Relaxed structures from a DFT study of these cases:
- Sn on In's site with added F near the interface of amorphous HfO2 on amorphous In2O3
- Sn on In's site near the interface of amorphous HfO2 on amorphous In2O3

They can include metastable forms and reference structures, such as a clean host or a free molecule. Learned potentials proposed many of the starting structures, and made any amorphous part.

A periodic cell (FHf40In51O158Sn, charge +1, net moment 1 μB), relaxed in r2SCAN:
251
Lattice="11 0 0 0 11 0 0 0 26.2338" pbc="T T T"
O 10.891 9.512 0.022
Hf 7.724 8.168 0.205
Hf 5.566 5.502 0.322
O 9.522 7.163 0.256
O 5.845 9.495 0.253
O 10.985 4.607 0.457
O 3.889 6.485 0.543
In 9.837 0.256 0.611
O 1.081 0.852 0.574
In 1.803 5.736 0.602
O 7.735 0.901 0.742
O 2.727 3.713 0.998
O 2.807 9.694 1.112
In 5.736 0.372 1.386
In 0.784 2.927 1.419
In 4.34 8.324 1.427
O 3.791 1.302 1.591
O 6.526 7.24 1.676
O 8.682 9.371 1.658
O 9.925 2.003 1.869
In 10.72 8.368 1.916
In 7.945 2.87 2.042
O 5.578 4.638 2.103
O 1.495 7.288 2.109
In 2.143 0.167 2.446
O 6.109 2.046 2.64
In 4.19 3.095 2.7
O 1.055 4.803 2.928
O 8.246 4.7 3.109
O 0.221 10.209 3.119
O 5.644 10.167 3.203
O 1.403 1.977 3.301
In 7.486 9.137 3.304
O 4.258 7.507 3.401
In 6.489 5.946 3.458
In 10.166 5.339 3.608
O 9.929 7.441 3.691
In 2.368 6.464 3.803
In 10.316 1.402 3.879
O 8.278 1.948 4.07
O 3.519 4.525 4.206
In 6.378 0.931 4.54
O 7.092 7.589 4.545
O 2.742 10.56 4.465
O 4.376 2.006 4.632
O 10.432 3.42 4.699
In 1.572 3.632 4.691
In 4.29 9.048 4.855
O 7.922 10.376 4.922
In 0.878 9.655 5.102
O 2.277 8.059 5.327
O 6.455 5.004 5.419
In 8.348 3.579 5.465
O 1.291 5.604 5.624
In 8.932 7.523 5.609
O 10.72 0.486 5.692
O 9.285 5.503 5.748
In 4.844 3.704 5.808
In 3.246 0.897 6.081
O 5.161 10.678 6.134
O 6.734 2.38 6.191
O 10.376 8.869 6.434
O 1.847 2.619 6.493
O 4.668 7.886 6.646
In 9.004 10.567 6.638
In 2.725 6.692 6.971
In 10.78 4.983 7.129
In 6.077 6.308 7.135
O 7.637 7.862 7.229
O 4.238 5.161 7.263
O 4.249 2.315 7.444
O 9.661 3.087 7.39
O 1.927 10.903 7.441
In 0.346 1.542 7.522
In 6.034 1.32 7.816
In 5.8 9.282 7.879
O 7.45 10.745 8.082
O 1.642 5.091 8.187
O 10.224 6.637 8.413
O 10.175 10.993 8.389
In 2.962 3.554 8.505
In 0.145 8.98 8.504
O 7.323 5.125 8.594
O 1.778 7.663 8.615
O 4.741 10.89 8.93
In 8.26 7.119 9.149
O 5.963 7.584 9.132
In 8.666 3.422 9.289
In 2.669 0.223 9.434
O 1.528 2.083 9.358
O 6.612 2.343 9.562
O 10.485 4.278 9.808
O 9.496 8.838 9.812
In 0.778 5.973 9.857
O 1.709 9.465 10.023
In 8.668 10.787 10.03
In 6.012 4.439 10.147
O 4.021 4.069 10.204
O 9.271 1.786 10.612
In 5.589 0.705 10.777
O 6.706 9.932 10.825
In 0.33 2.846 11.06
O 7.834 4.228 11.239
O 7.897 7.231 11.239
In 5.677 7.924 11.194
F 0.212 10.971 11.231
O 3.575 0.86 11.262
O 3.561 7.333 11.286
O 1.619 4.735 11.53
O 0.418 7.166 11.505
O 5.723 5.805 11.75
In 9.616 8.245 11.912
In 2.003 8.524 11.902
In 3.642 5.336 11.977
O 8.939 10.273 12.214
In 8.206 2.552 12.389
O 6.618 1.18 12.477
O 1.041 1.747 12.804
O 10.181 3.679 12.806
In 7.674 5.755 12.767
In 3.173 2.045 12.903
In 0.195 5.498 13.028
Sn 10.558 0.064 13.141
O 4.373 3.653 13.143
O 5.779 8.655 13.199
O 0.16 9.141 13.312
In 7.098 10.258 13.268
O 9.479 6.764 13.463
O 3.077 9.077 13.565
O 9.314 1.515 13.898
O 7.184 3.494 14.113
O 3.987 6.066 14.196
O 1.442 4.107 14.313
O 3.671 0.982 14.589
Hf 0.124 2.682 14.601
O 6.735 6.005 14.595
O 0.821 6.59 14.714
Hf 4.487 8.09 14.749
Hf 5.349 4.343 14.817
O 8.681 9.193 14.782
In 2.234 10.441 14.864
O 0.447 0.509 14.959
O 6.896 0.381 15.138
Hf 10.431 8.065 15.197
Hf 7.913 2.25 15.594
O 9.643 3.643 15.621
Hf 2.391 5.55 15.55
O 1.181 8.889 15.778
O 3.554 3.884 15.933
O 6.106 8.41 15.878
O 3.85 9.775 16.102
Hf 4.913 0.638 16.213
O 5.884 2.638 16.227
O 9.276 6.562 16.306
Hf 7.16 6.865 16.435
O 3.313 7.216 16.356
O 9.136 0.896 16.544
Hf 8.09 10.12 16.506
O 0.902 2.354 16.553
O 5.683 5.391 16.705
O 10.083 9.525 16.97
Hf 9.385 4.751 17.287
Hf 0.038 0.738 17.444
O 8.007 3.253 17.449
O 1.666 5.056 17.367
Hf 2.267 8.553 17.431
O 6.245 10.741 17.47
O 3.652 1.206 17.626
Hf 2.542 3.136 17.646
O 7.86 8.406 17.747
O 1.544 10.455 17.892
Hf 6.22 4.024 18.002
O 0.637 7.519 18.135
O 7.647 5.639 18.234
O 4.373 3.478 18.545
O 10.576 4.458 18.799
Hf 9.913 8.646 18.834
O 8.456 10.426 18.829
O 10.066 1.572 19.043
O 1.478 1.703 18.959
Hf 6.558 9.704 19.13
O 3.177 9.081 19.232
Hf 2.919 0.188 19.391
Hf 1.179 5.848 19.378
O 5.835 7.863 19.376
O 3.115 6.316 19.541
O 2.114 3.923 19.637
O 9.047 7.208 19.906
O 4.97 10.775 19.898
Hf 0.231 2.948 20.146
O 6.12 4.491 20.073
Hf 7.139 6.42 20.213
O 10.495 9.925 20.252
Hf 8.922 0.622 20.447
Hf 4.078 3.69 20.523
Hf 4.02 7.679 20.518
O 7.198 1.822 20.6
O 0.496 7.441 20.653
O 3.652 1.731 20.793
O 7.177 10.257 21.066
O 0.277 4.931 21.189
O 1.921 10.773 21.217
O 9.578 2.503 21.346
O 8.418 5.152 21.294
Hf 5.62 0.799 21.545
O 5.48 6.664 21.515
Hf 0.85 9.114 21.739
Hf 7.443 3.508 21.841
Hf 9.89 6.55 21.847
O 1.084 2.491 22.005
O 3.192 4.748 21.978
O 7.799 7.612 21.994
O 2.781 8.071 22.05
O 5.366 2.876 22.148
O 9.325 0.138 22.383
O 10.014 8.542 22.642
O 4.255 10.936 22.727
Hf 2.47 1.081 22.83
Hf 8.047 9.574 22.889
Hf 1.315 4.466 23.031
O 6.462 4.795 23.212
O 0.639 6.474 23.223
Hf 10.234 1.806 23.291
Hf 6.5 6.813 23.385
O 6.782 0.34 23.515
O 8.212 2.789 23.513
Hf 4.437 4.418 23.614
O 6.172 8.844 23.651
O 0.814 0.613 23.832
O 2.996 2.84 23.818
O 1.162 9.051 23.825
O 9.195 6.3 23.897
O 10.757 3.675 24.028
O 4.573 6.452 23.982
Hf 2.633 7.325 24.018
O 2.504 5.246 24.509
Hf 5.039 10.322 24.536
Hf 10.48 7.887 24.688
O 8.6 9.044 24.804
O 3.147 0.448 24.867
O 3.535 8.93 24.912
O 9.36 1.138 25.017
Hf 7.437 1.797 25.106
In 9.414 4.785 25.353
O 6.888 6.58 25.435
O 4.983 3.903 25.511
O 5.492 1.151 25.581
O 1.288 7.388 25.616
Hf 1.798 10.102 25.562
In 3.549 2.262 25.878
O 7.849 3.622 26.196

A periodic cell (FHf40In51O158Sn, charge +1, net moment 1 μB), relaxed in r2SCAN:
251
Lattice="11 0 0 0 11 0 0 0 26.2338" pbc="T T T"
O 10.866 9.462 0.026
Hf 7.702 8.12 0.205
Hf 5.535 5.485 0.321
O 9.505 7.145 0.299
O 5.825 9.47 0.25
O 1.06 0.775 0.549
O 10.946 4.537 0.464
In 1.81 5.618 0.536
In 9.77 0.18 0.602
O 3.846 6.447 0.579
O 7.706 0.849 0.712
O 2.683 3.635 0.984
O 2.703 9.563 1.181
In 0.733 2.789 1.263
In 5.736 0.342 1.381
In 4.362 8.301 1.423
O 3.779 1.24 1.584
O 6.455 7.213 1.645
O 8.634 9.357 1.662
O 9.878 1.933 1.84
In 10.653 8.383 1.918
In 7.928 2.891 2.026
O 5.559 4.611 2.1
O 1.474 7.239 2.108
In 2.121 0.153 2.45
O 6.106 2.023 2.612
In 4.176 3.061 2.686
O 8.25 4.787 2.932
O 1.086 5.103 2.851
O 0.206 10.207 3.093
O 1.382 2.045 3.201
O 5.617 10.162 3.208
In 7.477 9.185 3.347
In 6.499 5.946 3.438
O 4.264 7.535 3.416
In 10.121 5.391 3.562
O 9.999 7.493 3.723
In 10.293 1.445 3.865
In 2.449 6.493 3.889
O 8.264 2.062 4.076
O 3.496 4.524 4.161
In 6.357 0.985 4.545
O 7.17 7.575 4.509
O 2.7 10.599 4.469
O 4.364 2.033 4.624
O 10.46 3.489 4.557
In 1.569 3.666 4.638
In 4.264 9.096 4.865
O 7.918 10.477 4.903
In 0.838 9.664 5.094
O 2.272 8.097 5.324
O 6.455 5.011 5.389
In 8.336 3.608 5.527
O 1.309 5.609 5.603
O 10.698 0.522 5.66
O 9.294 5.507 5.676
In 8.976 7.534 5.654
In 4.812 3.738 5.81
In 3.214 0.915 6.099
O 5.135 10.734 6.122
O 6.702 2.411 6.195
O 1.821 2.574 6.375
O 10.375 8.922 6.457
O 4.671 7.937 6.633
In 8.994 10.582 6.647
In 2.682 6.732 7.037
In 10.792 5.019 7.101
In 6.069 6.347 7.123
O 4.234 5.222 7.211
O 7.617 7.912 7.192
O 9.655 3.15 7.352
In 0.343 1.601 7.504
O 4.208 2.354 7.452
O 1.896 10.904 7.494
In 6 1.351 7.811
In 5.776 9.319 7.874
O 7.427 10.781 8.073
O 1.622 5.03 8.171
O 10.142 0.108 8.367
O 10.144 6.582 8.351
In 2.977 3.574 8.6
O 7.327 5.179 8.576
O 1.737 7.694 8.578
In 0.333 9.203 8.551
O 4.736 10.894 8.943
In 8.28 7.189 9.121
O 6.001 7.639 9.128
O 1.474 2.151 9.314
In 8.69 3.501 9.297
In 2.664 0.306 9.512
O 6.647 2.434 9.509
O 9.538 8.903 9.735
In 0.789 6.092 9.78
O 10.468 4.373 9.878
In 8.682 10.852 9.997
O 4.051 4.36 10.136
In 6.046 4.542 10.162
O 1.366 9.919 10.289
O 9.306 1.844 10.605
In 5.655 0.864 10.733
O 3.721 1.472 10.931
O 6.721 10.043 10.865
In 0.355 2.942 11.067
O 7.919 7.319 11.233
O 3.58 7.421 11.189
In 5.667 7.982 11.172
O 7.832 4.301 11.275
O 1.633 4.826 11.514
O 0.47 7.229 11.498
O 5.731 5.891 11.79
In 9.686 8.297 11.834
In 2.069 8.664 11.835
In 3.644 5.406 11.991
O 9.055 10.363 12.129
In 8.275 2.631 12.41
O 6.664 1.282 12.471
F 2.509 10.717 12.53
O 1.055 1.884 12.734
In 7.663 5.861 12.79
In 3.166 1.975 12.861
O 10.16 3.753 12.871
In 0.233 5.562 13.005
O 4.379 3.627 13.127
O 5.755 8.725 13.178
In 7.048 10.332 13.152
O 0.161 9.095 13.37
O 9.489 6.833 13.462
O 3.029 8.534 13.733
Sn 10.146 10.774 13.765
O 9.27 1.558 13.977
O 7.214 3.509 14.193
O 4.003 5.966 14.227
O 1.467 4.151 14.308
Hf 0.186 2.691 14.513
O 3.698 0.951 14.593
O 6.618 6.082 14.596
O 8.809 9.467 14.631
In 2.311 10.295 14.636
Hf 5.338 4.274 14.797
O 0.785 6.513 14.838
Hf 4.605 7.952 14.763
O 0.529 0.519 15.017
O 6.871 0.339 15.141
Hf 10.462 7.963 15.208
Hf 7.922 2.195 15.63
Hf 2.428 5.515 15.579
O 9.68 3.564 15.668
O 6.373 8.485 15.817
O 1.164 8.927 15.77
O 3.563 3.826 15.951
O 3.884 9.707 16.07
Hf 4.896 0.582 16.202
O 5.89 2.577 16.268
O 9.185 6.472 16.275
O 3.382 7.168 16.409
O 9.154 0.756 16.527
O 0.945 2.391 16.539
Hf 7.153 6.796 16.503
Hf 7.997 10.011 16.528
O 5.698 5.319 16.727
O 9.942 9.217 16.889
Hf 9.39 4.673 17.292
Hf 0.091 0.791 17.401
O 1.733 5.03 17.414
Hf 2.288 8.561 17.368
O 8.031 3.172 17.496
O 6.234 10.702 17.512
O 3.632 1.125 17.642
Hf 2.567 3.101 17.654
O 7.788 8.31 17.865
Hf 6.228 3.943 18.014
O 1.432 10.399 17.963
O 0.675 7.476 18.124
O 7.651 5.558 18.276
O 4.39 3.398 18.574
O 10.606 4.424 18.798
Hf 9.924 8.581 18.84
O 8.473 10.363 18.799
O 10.068 1.545 19.024
O 1.48 1.682 18.95
O 3.155 9.028 19.216
Hf 6.555 9.648 19.16
Hf 2.901 0.141 19.392
Hf 1.209 5.816 19.37
O 5.803 7.815 19.412
O 3.15 6.226 19.623
O 2.122 3.877 19.668
O 9.077 7.136 19.919
O 4.943 10.697 19.935
Hf 0.23 2.916 20.141
O 6.117 4.445 20.1
Hf 7.138 6.374 20.214
O 10.464 9.874 20.285
Hf 8.939 0.564 20.422
Hf 4.068 3.66 20.536
Hf 4.01 7.652 20.535
O 7.194 1.767 20.599
O 0.508 7.41 20.657
O 3.647 1.687 20.805
O 7.188 10.212 21.066
O 0.272 4.892 21.203
O 1.907 10.73 21.226
O 9.579 2.45 21.336
O 8.412 5.11 21.315
Hf 5.611 0.756 21.543
O 5.47 6.617 21.539
Hf 7.434 3.459 21.831
Hf 9.898 6.5 21.845
Hf 0.835 9.076 21.752
O 1.079 2.447 22.012
O 3.186 4.702 22.02
O 7.798 7.57 21.996
O 2.78 8.04 22.085
O 5.362 2.826 22.165
O 9.316 0.094 22.381
O 10.01 8.489 22.663
O 4.246 10.893 22.738
Hf 2.464 1.033 22.828
Hf 8.047 9.527 22.887
Hf 1.311 4.417 23.032
O 6.461 4.742 23.23
O 0.643 6.426 23.235
Hf 10.232 1.752 23.276
Hf 6.491 6.765 23.38
O 6.777 0.288 23.514
O 8.22 2.749 23.505
Hf 4.445 4.36 23.627
O 6.164 8.795 23.657
O 0.807 0.551 23.822
O 2.998 2.782 23.832
O 9.198 6.25 23.916
O 1.149 8.989 23.853
O 10.764 3.613 24.043
O 4.568 6.392 24.023
Hf 2.626 7.273 24.032
O 2.483 5.189 24.543
Hf 5.028 10.273 24.533
Hf 10.466 7.828 24.702
O 8.586 8.997 24.813
O 3.133 0.379 24.888
O 3.524 8.872 24.949
O 9.357 1.093 25.011
Hf 7.427 1.742 25.082
In 9.385 4.7 25.323
O 6.888 6.531 25.435
O 4.963 3.863 25.535
O 5.476 1.112 25.563
O 1.268 7.324 25.646
Hf 1.781 10.038 25.568
In 3.561 2.204 25.868
O 7.83 3.561 26.172

A periodic cell (FHf40In51O158Sn, charge +2), relaxed in r2SCAN:
251
Lattice="11 0 0 0 11 0 0 0 26.2338" pbc="T T T"
O 10.882 9.489 0.01
Hf 7.721 8.147 0.202
O 5.85 9.472 0.236
Hf 5.597 5.473 0.33
O 9.525 7.143 0.253
O 10.997 4.581 0.432
In 1.836 5.683 0.517
O 3.911 6.452 0.524
In 9.827 0.232 0.615
O 1.073 0.816 0.572
O 7.728 0.889 0.735
O 2.72 3.679 0.995
O 2.779 9.626 1.136
In 5.733 0.345 1.374
In 0.767 2.894 1.4
In 4.363 8.292 1.409
O 3.779 1.261 1.58
O 6.516 7.194 1.643
O 8.674 9.355 1.645
O 9.913 1.982 1.872
In 10.716 8.332 1.892
In 7.932 2.856 2.04
O 5.57 4.603 2.108
O 1.476 7.184 2.074
In 2.131 0.137 2.451
O 6.097 2.015 2.631
In 4.181 3.058 2.693
O 1.007 4.77 2.923
O 8.211 4.681 3.13
O 0.212 10.166 3.083
O 5.626 10.131 3.178
O 1.379 1.953 3.28
In 7.497 9.159 3.308
O 4.275 7.454 3.382
In 6.428 5.955 3.463
In 10.132 5.34 3.605
O 9.974 7.446 3.7
In 2.379 6.416 3.79
In 10.296 1.388 3.893
O 8.264 1.944 4.059
O 3.488 4.502 4.178
In 6.343 0.918 4.526
O 7.117 7.585 4.507
O 2.7 10.525 4.474
O 4.331 1.988 4.621
O 10.42 3.407 4.723
In 1.565 3.586 4.674
In 4.254 9.015 4.827
O 7.909 10.394 4.922
In 0.821 9.582 5.066
O 2.251 8.013 5.269
In 8.281 3.603 5.413
O 6.388 5.016 5.414
O 1.281 5.559 5.59
In 8.925 7.519 5.613
O 10.722 0.448 5.684
O 9.25 5.494 5.694
In 4.788 3.695 5.804
In 3.204 0.848 6.091
O 6.689 2.399 6.138
O 5.136 10.668 6.09
O 1.823 2.531 6.443
O 10.365 8.842 6.471
O 4.625 7.87 6.616
In 9.011 10.535 6.642
In 10.769 4.912 7.027
In 2.637 6.674 6.98
In 6.021 6.296 7.148
O 7.596 7.854 7.196
O 4.18 5.149 7.276
O 4.211 2.296 7.425
O 9.662 3.081 7.421
In 0.331 1.558 7.544
O 1.879 10.835 7.51
In 6.023 1.323 7.751
In 5.773 9.277 7.811
O 7.423 10.738 8.05
O 1.565 4.946 8.168
O 10.147 0.049 8.392
In 2.983 3.543 8.548
O 10.063 6.316 8.454
O 1.624 7.587 8.532
O 7.279 5.117 8.597
In 0.336 9.196 8.553
O 4.724 10.881 8.858
In 8.233 7.123 9.107
O 5.935 7.601 9.094
In 8.706 3.461 9.322
O 1.555 2.066 9.393
In 2.689 0.216 9.485
O 6.54 2.389 9.488
O 9.53 8.826 9.717
In 0.747 5.968 9.79
O 10.512 4.194 10.038
In 8.637 10.76 9.983
In 5.999 4.446 10.15
O 4.013 4.038 10.267
O 1.433 9.819 10.297
In 5.643 0.773 10.637
O 9.074 1.746 10.562
O 6.642 9.958 10.813
In 5.633 7.974 11.135
In 0.529 2.791 11.195
O 7.88 7.261 11.204
O 3.529 7.413 11.243
O 3.68 0.806 11.256
O 7.803 4.244 11.281
O 1.652 4.831 11.545
O 0.4 7.164 11.459
O 5.701 5.883 11.701
In 9.621 8.227 11.822
In 1.953 8.593 11.864
F 0.086 0.626 11.971
In 3.639 5.411 11.979
O 8.82 10.216 12.158
In 8.22 2.543 12.381
O 6.478 1.287 12.465
In 7.626 5.812 12.741
O 10.229 3.61 12.82
In 3.612 2.031 12.869
O 1.577 2.291 13.017
In 0.176 5.533 12.964
O 4.531 3.789 13.137
O 5.764 8.648 13.171
In 6.918 10.344 13.152
O 0.118 9.052 13.299
O 9.471 6.758 13.461
O 3.064 9.047 13.571
Sn 10.131 10.777 13.566
O 9.249 1.544 13.981
O 7.222 3.481 14.162
O 4.017 6.127 14.216
Hf 0.172 2.661 14.528
O 1.258 4.36 14.461
O 3.836 0.91 14.567
O 6.754 6.006 14.617
O 0.908 6.684 14.713
Hf 4.506 8.129 14.742
O 8.878 9.443 14.692
Hf 5.422 4.352 14.848
In 2.27 10.496 14.783
O 0.464 0.517 14.921
O 6.909 0.36 15.132
Hf 10.43 8.009 15.205
Hf 7.944 2.244 15.626
Hf 2.474 5.586 15.587
O 9.681 3.6 15.659
O 1.175 8.911 15.736
O 6.221 8.463 15.8
O 3.551 3.868 15.881
O 3.834 9.787 16.119
Hf 4.953 0.64 16.249
O 5.903 2.636 16.265
O 9.239 6.546 16.276
O 3.365 7.266 16.388
O 0.968 2.361 16.511
Hf 7.141 6.856 16.477
Hf 8.085 10.103 16.526
O 9.17 0.842 16.561
O 5.673 5.394 16.744
O 10.065 9.368 16.935
Hf 9.396 4.734 17.282
O 1.761 5.081 17.402
Hf 2.307 8.599 17.428
Hf 0.077 0.811 17.451
O 8.033 3.237 17.489
O 6.286 10.746 17.497
O 3.664 1.206 17.643
Hf 2.566 3.143 17.651
O 7.84 8.391 17.753
O 1.514 10.467 17.876
Hf 6.245 4.014 18.031
O 0.692 7.516 18.113
O 7.66 5.63 18.25
O 4.386 3.49 18.542
O 10.623 4.469 18.769
O 8.508 10.399 18.811
O 1.485 1.72 18.945
Hf 9.976 8.629 18.866
O 10.074 1.602 19.041
O 3.172 9.092 19.225
Hf 6.593 9.687 19.15
Hf 2.937 0.2 19.403
Hf 1.22 5.856 19.373
O 5.842 7.857 19.363
O 3.152 6.308 19.58
O 2.133 3.919 19.65
O 9.046 7.224 19.906
O 4.981 10.74 19.913
O 6.13 4.485 20.09
Hf 0.238 2.968 20.154
Hf 7.148 6.417 20.226
O 10.523 9.95 20.262
Hf 8.944 0.62 20.441
Hf 4.088 3.695 20.527
Hf 4.04 7.699 20.524
O 7.21 1.815 20.593
O 0.484 7.469 20.616
O 3.675 1.727 20.772
O 7.211 10.253 21.057
O 0.288 4.941 21.179
O 1.933 10.782 21.214
O 9.585 2.504 21.349
O 8.439 5.145 21.282
O 5.486 6.675 21.507
Hf 5.635 0.796 21.55
Hf 0.862 9.124 21.744
Hf 7.457 3.503 21.837
Hf 9.901 6.55 21.843
O 1.098 2.495 21.999
O 3.201 4.739 21.99
O 7.809 7.599 21.999
O 2.784 8.086 22.041
O 5.375 2.865 22.153
O 9.33 0.14 22.381
O 10.022 8.543 22.638
O 4.256 10.941 22.726
Hf 2.47 1.078 22.838
Hf 8.059 9.57 22.89
Hf 1.323 4.462 23.027
O 6.467 4.797 23.192
O 0.669 6.483 23.195
Hf 10.235 1.805 23.297
Hf 6.491 6.816 23.385
O 6.787 0.338 23.502
O 8.215 2.793 23.518
Hf 4.453 4.403 23.617
O 6.17 8.847 23.627
O 0.811 0.613 23.824
O 3.002 2.832 23.822
O 1.169 9.054 23.824
O 9.231 6.29 23.891
O 10.762 3.677 24.017
O 4.566 6.443 23.959
Hf 2.639 7.324 24.003
O 2.5 5.238 24.522
Hf 5.037 10.313 24.527
Hf 10.485 7.883 24.682
O 8.596 9.024 24.799
O 3.141 0.427 24.872
O 3.542 8.916 24.914
O 9.359 1.134 25.021
Hf 7.435 1.792 25.104
In 9.41 4.778 25.349
O 6.902 6.559 25.414
O 4.993 3.882 25.507
O 5.491 1.134 25.572
O 1.295 7.385 25.607
Hf 1.799 10.077 25.575
In 3.555 2.242 25.874
O 7.838 3.625 26.2

A periodic cell (FHf40In51O158Sn), relaxed in r2SCAN:
251
Lattice="11 0 0 0 11 0 0 0 26.2338" pbc="T T T"
O 10.883 9.491 0.014
Hf 7.718 8.141 0.215
Hf 5.584 5.482 0.33
O 9.522 7.144 0.258
O 5.837 9.469 0.254
O 10.99 4.577 0.415
O 3.895 6.455 0.521
In 9.833 0.234 0.623
O 1.067 0.829 0.568
In 1.806 5.702 0.58
O 7.73 0.873 0.738
O 2.721 3.684 0.99
O 2.798 9.675 1.111
In 5.73 0.344 1.391
In 0.765 2.911 1.418
In 4.323 8.293 1.416
O 3.781 1.275 1.592
O 6.512 7.182 1.64
O 8.673 9.345 1.66
O 9.907 1.983 1.881
In 10.73 8.334 1.906
In 7.932 2.865 2.046
O 5.574 4.611 2.107
O 1.517 7.255 2.08
In 2.128 0.146 2.45
O 6.102 2.021 2.632
In 4.188 3.069 2.699
O 1.023 4.76 2.89
O 8.246 4.715 3.048
O 0.209 10.18 3.086
O 5.645 10.155 3.21
O 1.376 1.95 3.284
In 7.509 9.171 3.335
O 4.272 7.483 3.388
In 6.486 5.94 3.457
In 10.155 5.331 3.608
O 9.995 7.446 3.715
In 2.367 6.434 3.784
In 10.29 1.401 3.904
O 8.252 1.97 4.076
O 3.5 4.508 4.18
O 7.143 7.578 4.512
O 2.708 10.54 4.474
In 6.352 0.93 4.558
O 4.356 1.993 4.633
O 10.421 3.408 4.722
In 1.565 3.602 4.662
In 4.26 9.025 4.85
O 7.924 10.412 4.941
In 0.83 9.597 5.07
O 2.264 8.03 5.276
O 6.419 5.003 5.411
In 8.313 3.572 5.488
O 1.26 5.58 5.56
In 8.955 7.518 5.637
O 10.716 0.457 5.689
O 9.243 5.49 5.678
In 4.806 3.7 5.812
In 3.219 0.859 6.1
O 5.13 10.67 6.126
O 6.696 2.384 6.196
O 1.836 2.534 6.42
O 10.383 8.861 6.47
O 4.644 7.893 6.639
In 9.014 10.529 6.676
In 10.756 4.941 7.037
In 2.634 6.676 6.971
In 6.035 6.318 7.142
O 4.192 5.17 7.243
O 7.603 7.891 7.195
O 4.217 2.307 7.447
O 9.629 3.091 7.391
In 0.342 1.567 7.523
O 1.901 10.859 7.518
In 6.028 1.349 7.847
In 5.775 9.304 7.86
O 1.567 4.956 8.13
O 7.439 10.758 8.086
O 10.171 0.061 8.398
O 10.059 6.408 8.381
In 2.978 3.565 8.544
O 1.647 7.58 8.516
O 7.274 5.137 8.583
In 0.401 9.211 8.571
O 4.758 10.912 8.952
In 8.262 7.17 9.109
O 5.969 7.619 9.123
In 8.682 3.516 9.297
O 1.539 2.099 9.353
In 2.716 0.287 9.508
O 6.539 2.401 9.581
In 0.724 5.993 9.746
O 9.589 8.859 9.746
O 10.496 4.25 9.943
In 8.693 10.799 10.037
O 4.028 4.158 10.2
In 6.019 4.482 10.169
O 1.658 9.723 10.236
O 9.12 1.835 10.564
In 5.632 0.776 10.797
O 6.707 9.971 10.855
In 0.356 2.783 11.091
F 10.987 0.319 11.239
O 7.917 7.289 11.208
In 5.69 7.972 11.184
O 3.642 1.011 11.281
O 7.838 4.288 11.269
O 3.601 7.376 11.275
O 1.658 4.722 11.533
O 0.46 7.146 11.466
O 5.735 5.86 11.767
In 9.681 8.247 11.838
In 2.034 8.553 11.862
In 3.644 5.383 11.968
O 8.939 10.232 12.23
In 8.218 2.592 12.392
O 6.639 1.208 12.524
O 10.206 3.655 12.839
In 7.682 5.835 12.751
O 1.104 1.743 12.878
In 3.196 2.112 12.956
In 0.228 5.486 12.966
O 4.422 3.701 13.143
Sn 10.525 0.057 13.183
O 5.805 8.653 13.219
O 0.205 9.168 13.266
In 7.099 10.271 13.258
O 9.518 6.794 13.435
O 3.095 9.064 13.574
O 9.307 1.518 13.913
O 7.197 3.504 14.139
O 4.009 6.081 14.208
O 1.468 4.1 14.326
O 3.679 0.982 14.608
Hf 0.144 2.683 14.611
O 6.772 6.022 14.603
O 0.843 6.577 14.672
Hf 4.498 8.095 14.749
Hf 5.379 4.362 14.816
O 8.721 9.197 14.808
In 2.231 10.438 14.839
O 0.431 0.493 15.001
O 6.904 0.372 15.156
Hf 10.441 8.028 15.157
Hf 2.406 5.548 15.541
Hf 7.915 2.249 15.598
O 9.654 3.641 15.636
O 1.168 8.878 15.763
O 3.573 3.887 15.935
O 6.114 8.414 15.901
O 3.84 9.777 16.11
Hf 4.922 0.631 16.219
O 5.892 2.636 16.242
O 9.3 6.564 16.302
Hf 7.175 6.874 16.441
O 3.32 7.216 16.361
Hf 8.109 10.125 16.52
O 9.134 0.906 16.559
O 0.919 2.352 16.563
O 5.697 5.403 16.709
O 10.11 9.58 17.018
Hf 9.395 4.748 17.287
Hf 0.042 0.719 17.434
O 1.677 5.057 17.364
Hf 2.27 8.559 17.411
O 8.014 3.256 17.459
O 6.248 10.729 17.482
O 3.671 1.207 17.641
Hf 2.552 3.132 17.64
O 7.896 8.403 17.754
O 1.568 10.458 17.882
Hf 6.226 4.025 17.997
O 0.646 7.514 18.135
O 7.659 5.641 18.236
O 4.381 3.483 18.547
O 10.587 4.448 18.797
Hf 9.93 8.641 18.838
O 8.447 10.427 18.847
O 10.074 1.557 19.047
O 1.487 1.692 18.966
Hf 6.562 9.694 19.135
O 3.178 9.066 19.225
Hf 2.925 0.18 19.385
Hf 1.19 5.84 19.369
O 5.845 7.848 19.364
O 2.12 3.913 19.633
O 3.127 6.295 19.556
O 9.054 7.2 19.914
O 4.97 10.754 19.909
Hf 0.238 2.935 20.139
O 6.133 4.479 20.076
Hf 7.148 6.41 20.212
O 10.501 9.92 20.26
Hf 8.927 0.615 20.45
Hf 4.085 3.682 20.521
Hf 4.025 7.674 20.511
O 7.2 1.81 20.606
O 0.502 7.435 20.648
O 3.662 1.722 20.792
O 7.173 10.245 21.078
O 0.285 4.923 21.184
O 1.929 10.761 21.218
O 9.582 2.494 21.348
O 8.428 5.14 21.295
Hf 5.623 0.787 21.549
O 5.484 6.657 21.505
Hf 0.856 9.104 21.739
Hf 7.447 3.498 21.841
Hf 9.899 6.538 21.842
O 1.09 2.479 21.999
O 3.194 4.732 21.979
O 7.801 7.6 21.998
O 2.788 8.065 22.046
O 5.37 2.865 22.153
O 9.323 0.127 22.389
O 10.017 8.531 22.643
O 4.257 10.928 22.732
Hf 2.471 1.069 22.828
Hf 8.047 9.56 22.892
Hf 1.318 4.453 23.023
O 6.463 4.787 23.204
O 0.654 6.466 23.209
Hf 10.233 1.794 23.293
Hf 6.49 6.807 23.379
O 6.784 0.326 23.524
O 8.209 2.775 23.515
Hf 4.441 4.402 23.616
O 6.164 8.835 23.643
O 0.813 0.601 23.825
O 2.998 2.825 23.817
O 1.164 9.04 23.824
O 9.213 6.284 23.894
O 10.752 3.666 24.008
O 4.564 6.44 23.962
Hf 2.631 7.311 24.012
O 2.503 5.229 24.508
Hf 5.034 10.306 24.541
Hf 10.479 7.872 24.687
O 8.589 9.018 24.805
O 3.142 0.432 24.868
O 3.532 8.914 24.913
O 9.365 1.13 25.025
Hf 7.435 1.776 25.109
In 9.402 4.764 25.341
O 6.896 6.557 25.415
O 4.987 3.885 25.507
O 5.488 1.131 25.586
O 1.284 7.369 25.609
Hf 1.791 10.089 25.564
In 3.55 2.245 25.879
O 7.838 3.606 26.191
